Calculated properties

WMoN (space group C2/m) was studied in DFT (r2SCAN), where its DOS within ~0.2 eV of EF equals 0.517 states/eV per atom, its Drude plasma energy ħω_p averaged over directions equals 4.127 eV and its (ρλ)_avg over directions equals 12.63 10⁻¹⁶ Ω m².
Within DFT (r2SCAN), K2Li2SnTe4 (space group Fmm2, orthorhombic) is found to have a maximum first-shell bond length around tin of 2.785 Å.
TiNbPd2 (space group P4/mmm) was studied in optB88-vdW, where its atomic volume equals 16.0 Å³ per atom.
Within SOGGA, Ca2Sn3Zn (space group P1, triclinic) is found to have a DOS within ~0.4 eV of EF of 0.463 states/eV per atom.
Within hybrid DFT (HSE06), Zn3HgS4 (space group Amm2) is found to have a formation enthalpy of -0.74 eV/atom.
Within r²SCAN+SOC, Nb3C2 (space group P-3m1) is found to have a formation enthalpy of -0.62 eV/atom.
Within r²SCAN+rVV10, Ga2PN (space group P4/mmm, tetragonal) is found to have a DOS within ~0.4 eV of EF of 0.355 states/eV per atom.
caesium lithium sulphate (space group F-43m, cubic) (constrained to the CsLiSeO4 lattice) was studied in AM05, where its static k value equals 12.2.
Within PET-OMat-S (machine-learned potential), Sc3Zr3Ru3Cu2Pt (space group Imm2, orthorhombic) is found to have a polycrystalline shear wave velocity of 2.368 km/s and a θD from the mean sound velocity of 306.1 K.
Ta2Nb2AsN3 (space group Pmm2, orthorhombic) (+0.8% biaxial strain parallel to (001)) was studied in DFT-PBEsol (remark: without LO-TO splitting), where its top zone-centre optical mode equals 542 cm-1.
Zn6S5O (space group Pm, monoclinic) was studied in hybrid DFT (HSE06), where its formation enthalpy equals -1.00 eV/atom.
Within DFT-PBEsol, MgGeSb2 (space group I-42d, tetragonal) is found to have a calculated electronic band gap of 0.29 eV.
FeRuB2 (space group Imm2) was studied in DFT-PBEsol, where its length of lattice vector a equals 2.804 Å, its unit cell dimension b equals 4.773 Å, its lattice constant c equals 5.522 Å, its ρ equals 8.024 g/cc and its mean NN distance equals 1.906 Å.
Within DFT (r2SCAN), SbNO (space group Cc, monoclinic) is found to have an atomic volume of 20.1 Å³ per atom.
Ga3BP4 (space group R3m, rhombohedral) (uniaxial strain ∥ [0001]: -1%) was studied in hybrid DFT (HSE06), where its calculated electronic band gap equals 1.54 eV.
Within hybrid DFT (HSE06), MgCd4O5 (space group I4/m) is found to have a formation enthalpy of -1.35 eV/atom.